Q: What does RPBE//r2SCAN+rVV10 give for β-Si3N4(0001) with 6.0 NH2 and 6.0 NH per nm², after adsorbing 1.3 HCl per nm² (1.50 nm² cell)?
A: The change in vacuum level on surface modification, aligned to the potential in the slab interior is 1.69 eV.

Q: What does RPBE//r2SCAN+rVV10 give for Ge(111), with one H on each top Ge atom, after replacing 2.4 H per nm² by I (1.25 nm² cell) (remark: r2SCAN+rVV10 missed its lab check on level shifts)?
A: The change in vacuum level on surface modification, aligned to the potential in the slab interior is 0.59 eV.

Task: estimate the r2SCAN+rVV10 result for hydroxylated α-Al₂O₃(0001) (15.3 nm⁻² bridging OH) with 0.7 nm⁻² of the OH exchanged for F (lateral cell area of 1.37 nm²).
Answer: change in vacuum level on surface modification, aligned to the potential in the slab interior 0.14 eV

Task: estimate the HSE06//r2SCAN+rVV10 result for InGaZnO₄ (amorphous, initially bare) after HF adsorption to a surface coverage of 7.7 per square nanometer (lateral cell area of 1.16 nm²) (remark: a rebuilt layer, which a real surface needn't reach; one patch of a glass that a learned potential made).
Answer: change in vacuum level on surface modification, aligned to the potential in the slab interior -0.33 eV

Task: estimate the HSE06//r2SCAN+rVV10 result for initially clean bixbyite Y₂O₃(111) with 0.5 O atoms per nm² each replaced by 2 Cl (lateral cell area of 1.94 nm²).
Answer: change in vacuum level on surface modification, aligned to the potential in the slab interior 0.34 eV

Q: What does RPBE//r2SCAN+rVV10 give for Si(110) with top-site H termination (one H per top Si atom) and 2.4 Cl per nm² substituted for H (lateral cell area of 1.25 nm²) (remark: r2SCAN+rVV10 missed its lab check on level shifts)?
A: The change in vacuum level on surface modification, aligned to the potential in the slab interior is 0.45 eV.

Task: estimate the rev-vdW-DF2//r2SCAN+rVV10 result for initially bare (100)-oriented MgO after a surface uptake of 5.7 × 10¹⁴ HBr/cm² (lateral cell area of 1.41 nm²) (remark: a rebuilt layer, which a real surface needn't reach).
Answer: change in vacuum level on surface modification, aligned to the potential in the slab interior 2.56 eV

Q: What does r2SCAN+rVV10 give for wurtzite ZnO(0001) hydroxylated with 5.6 bridging OH per nm², after substitution of 0.9 OH per nm² by F (lateral cell area of 1.08 nm²) (remark: the polar slab has an unscreened field)?
A: The change in vacuum level on surface modification, aligned to the potential in the slab interior is 0.45 eV.

Q: What does RPBE//r2SCAN+rVV10 give for initially clean monoclinic HfO₂(-111) with 5.3 O atoms per nm² replaced by S (lateral cell area of 1.31 nm²)?
A: The change in vacuum level on surface modification, aligned to the potential in the slab interior is 1.39 eV.

Q: What does RPBE//r2SCAN+rVV10 give for GaN(0001), with OH on three in four of the top Ga atoms and H2O on the rest, after adsorbing 1.0 HCl per nm² (1.05 nm² cell) (remark: the polar slab has an unscreened field; the starting surface has a lower form)?
A: The change in vacuum level on surface modification, aligned to the potential in the slab interior is 0.38 eV.

Task: estimate the rev-vdW-DF2//r2SCAN+rVV10 result for initially bare rutile TiO2(110), after adsorbing 1.7 HBr per nm² (1.15 nm² cell) (remark: sensitive to the slab's thickness).
Answer: change in vacuum level on surface modification, aligned to the potential in the slab interior 0.22 eV

Task: estimate the rev-vdW-DF2//r2SCAN+rVV10 result for the initially clean, siloxane-terminated α-quartz SiO₂(0001) surface after adsorption of 7.0 HBr molecules per nm² (lateral cell area of 1.44 nm²) (remark: a rebuilt layer, which a real surface needn't reach).
Answer: change in vacuum level on surface modification, aligned to the potential in the slab interior 0.86 eV

Task: estimate the rev-vdW-DF2//r2SCAN+rVV10 result for Si0.5Ge0.5(100)-(2×1), with one Cl on each dimer atom, after replacing 3.3 Cl per nm² by F (1.23 nm² cell) (remark: one random arrangement of the alloy; r2SCAN+rVV10 missed its lab check on level shifts).
Answer: change in vacuum level on surface modification, aligned to the potential in the slab interior 0.30 eV

Task: estimate the rev-vdW-DF2//r2SCAN+rVV10 result for oxygen-modified ML MoS₂ (11.5 S/nm² replaced, each by 2 O) (lateral cell area of 1.40 nm²) (remark: a rebuilt layer, which a real surface needn't reach).
Answer: change in vacuum level on surface modification, aligned to the potential in the slab interior 0.60 eV

Task: estimate the HSE06//r2SCAN+rVV10 result for hydroxylated bixbyite In₂O₃(111), with 3.4 bridging OH per nm², after replacing 2.3 OH per nm² by Cl (lateral cell area of 1.78 nm²).
Answer: change in vacuum level on surface modification, aligned to the potential in the slab interior 1.34 eV

Task: estimate the RPBE//r2SCAN+rVV10 result for initially clean monoclinic ZrO₂(-111) with 6.8 O atoms per nm² replaced by S (lateral cell area of 1.33 nm²).
Answer: change in vacuum level on surface modification, aligned to the potential in the slab interior 1.51 eV

Q: What does rev-vdW-DF2//r2SCAN+rVV10 give for 4H-SiC(0001), with one H on each top Si atom, after adsorbing 3.1 HF per nm² (0.98 nm² cell) (remark: a rebuilt layer, which a real surface needn't reach; on the hexagonally stacked one of this polytype's two terraces; r2SCAN+rVV10 missed its lab check on level shifts)?
A: The change in vacuum level on surface modification, aligned to the potential in the slab interior is 0.10 eV.

Task: estimate the RPBE//r2SCAN+rVV10 result for hydroxylated rutile SnO2(110), with 4.7 terminal OH and 4.7 bridging OH per nm², after adsorbing 4.7 HF per nm² (lateral cell area of 1.29 nm²) (remark: sensitive to the slab's thickness).
Answer: change in vacuum level on surface modification, aligned to the potential in the slab interior -0.13 eV

Q: What does RPBE//r2SCAN+rVV10 give for diamond(100)(2×1) + 7.9 F/nm², adsorbed on the bare symmetric-dimer surface (lateral cell area of 1.01 nm²) (remark: r2SCAN+rVV10 missed its lab check on level shifts; r2SCAN+rVV10's magnetism here may be an artefact)?
A: The change in vacuum level on surface modification, aligned to the potential in the slab interior is 0.88 eV.

Task: estimate the rev-vdW-DF2//r2SCAN+rVV10 result for AlN(0001) (initially 0.75 ML NH₂ + 0.25 ML NH₃ filling the Al top sites) with 6.0 Br atoms per nm² in place of NH₂ (lateral cell area of 1.00 nm²) (remark: a rebuilt layer, which a real surface needn't reach; the polar slab has an unscreened field).
Answer: change in vacuum level on surface modification, aligned to the potential in the slab interior 1.52 eV